Simulation summary

We ran r²SCAN on SrAlSi [P63/mmc] and found that its lightness (L*) is 67, its CIE a* is -5, its b* (CIELAB color) is -5 and its chroma C* is 7.
When C24H32N2O4 [P-1] is calculated with HSE06, the calculated minimum direct band gap is 3.52 eV and the calculated electronic band gap Eg with SOC included is 3.48 eV.
When NaGeTeO5 [C2/c] is calculated with r²SCAN, the ρλ along the worst axis is 402 ×10⁻¹⁶ Ω m².
When RbK2PtO2 [Pnnm] is calculated with r²SCAN, the K/G is 1.95, the longitudinal speed of sound is 3.07 km/s, the transverse speed of sound is 1.70 km/s, the vm is 1.89 km/s, the Debye temperature TD is 197 K and the κph,min is 0.44 W/(m·K).
When Na2HfSnSe4 [P2/m] is calculated with r²SCAN+rVV10, the Hf 5d projected DOS at the Fermi level (states/eV per Hf atom) is 0.20, the Sn 5s projected DOS at the Fermi level (states/eV per Sn atom) is 0.012, the Sn 5p projected DOS at the Fermi level (states/eV per Sn atom) is 0.001 and the Se 4p projected DOS at the Fermi level (states/eV per Se atom) is 0.010.
When CsHgF4 [C2/c] is calculated with r²SCAN, the calculated VBM–CBM gap is 0.88 eV.
We ran r²SCAN+U shifted to the HSE06 gap on Cs2NaUCl6 [Fm-3m] and found that its static index of refraction (electronic only) is 1.69, its optical dielectric constant is 2.85, its refractive index n (λ = 589 nm) is 1.73, its Vd is 18, its energy at which direct absorption first reaches 1 per micrometre is 3.08 eV and its calculated absorption threshold measured from the band-gap energy is 0.03 eV.
When Mg2CoNb2O8 [C2/c] is calculated with r²SCAN+U, the K/G is 2.27, the longitudinal speed of sound is 7.08 km/s, the transverse speed of sound is 3.73 km/s, the vm is 4.17 km/s, the Debye temperature TD is 557 K and the κph,min is 1.6 W/(m·K).
When AgSbF6 [P42/mcm] is calculated with r²SCAN shifted to the HSE06 gap, the energy at which direct absorption first reaches 1 per micrometre is 4.13 eV, the calculated absorption threshold measured from the band-gap energy is 0.43 eV, the energy at which direct absorption first reaches 10 per micrometre is 5.54 eV, the direct absorption coefficient at 589 nm is 0.00 per μm and the ideal solar cell efficiency η (thickness L = 0.5 μm, direct absorption) is 0.0 %.
When La4AlGe [F-43m] is calculated with r²SCAN, the zz component of the Al electric-field-gradient tensor in its principal axis system is 1.27 ×10²¹ V/m², the asymmetry parameter of the electric field gradient at Al is 0.00, the abs(CQ) for Al is 4.52 MHz, the highest-frequency Al NQR line is 1.35 MHz, the zz component of the Ge electric-field-gradient tensor in its principal axis system is -6.32 ×10²¹ V/m² and the asymmetry parameter of the electric field gradient at Ge is 0.00.
When C8H6BrNS [P212121] is calculated with r²SCAN+rVV10, the electron density-of-states effective mass is 11 m_e, the 300 K effective density of conduction-band states NC is 8.9e+20 cm⁻³, the energy offset of the second conduction band from the first is 0.00 eV, the hole mass is 2.2 m_e, the hole density-of-states effective mass is 6.6 m_e and the effective density of states in the valence band at 300 K is 4.3e+20 cm⁻³.
We ran r²SCAN+U on AgV(SO4)2 [R-3] and found that its V magnetic moment is 1.58 μB.
We ran r²SCAN on Sc2Zr3Zn3 [Immm] and found that its unscreened Drude plasma energy is 2.47 eV, its smallest eigenvalue of the unscreened plasma frequency tensor is 1.66 eV, its energy of the lowest-lying plasmon is 14.38 eV, its solar absorptivity of the opaque material is 44 %, its T_lum (film thickness 10 nm) is 20 % and its hyperbolic window width is 0.00 eV.
We ran r²SCAN on CaPa2F11 [Ibam] and found that its shortest Pa–F distance is 2.15 Å and its shortest Ca–F distance is 2.37 Å.
When YCuAl11 [C2/m] is calculated with r²SCAN, the 44 component of the elastic stiffness tensor in Voigt notation is 44.3 GPa, the 55 component of the elastic stiffness tensor in Voigt notation is 30.9 GPa, the 66 component of the elastic stiffness tensor in Voigt notation is 26.5 GPa, the 15 component of the elastic stiffness tensor in Voigt notation is -3.5 GPa, the 25 component of the elastic stiffness tensor in Voigt notation is -3.5 GPa and the 35 component of the elastic stiffness tensor in Voigt notation is -1.2 GPa.
When PdCrF6 [R-3] is calculated with r²SCAN+U, the calculated VBM–CBM gap is 0.77 eV.